formula  symmetry  case  method  remark  enthalpy of formation [eV/atom]
monoclinic Ga2In4TeSe5  Cm  -  r²SCAN+rVV10  doubtful: it includes the strain energy of another functional's geometry  -0.59
monoclinic ordered Ga0.2Al0.2In0.6Sb  Cm  -  PET-OMAD-S (machine-learned potential)  -  -0.09
GeFe2O4  Fd-3m  -  DFT-PBE  -  -1.26
HfSeTe  P3m1  sheet, 1 layer  DFT (LDA)  -  -1.01
Ba6GaBiO2  P4/mmm  -  DFT-PBE  -  -1.35
cubic ordered Sn0.5Ge0.5  F-43m  -  optB88-vdW  doubtful: it includes the strain energy of another functional's geometry  0.04
triclinic Ti2HfSi3O12  P1  -  DFT-PBE  doubtful: it includes the strain energy of another functional's geometry  -2.87
hexagonal BAs  P6_3/mmc  -  MACE-MPA-0 (machine-learned potential)  doubtful: it includes the strain energy of another functional's geometry  0.44
orthorhombic In5N2P3  Imm2  -  DFT-PBEsol  -  -0.03
Hf2Zr2AuCu  C2/m  -  DFT-PBEsol  -  -0.29
NaCl-type BiSc  -  -  PET-OMat-S (machine-learned potential)  -  -0.65
monoclinic ordered Mg0.25Zn0.75O  Pm  -  RPBE  doubtful: it includes the strain energy of another functional's geometry  -1.58
monoclinic MgGe3O4  P2_1/m  -  DFT-PBE  doubtful: it includes the strain energy of another functional's geometry  -1.40
L12 AuAg3  Pm-3m  -  PET-OMAD-S (machine-learned potential)  -  -0.04
hexagonal MoP  P6_3/mmc  -  DFT-PBEsol  -  -0.70
rhombohedral Sn6CuAu2Ag3  R-3  -  optB88-vdW  doubtful: it includes the strain energy of another functional's geometry  -0.06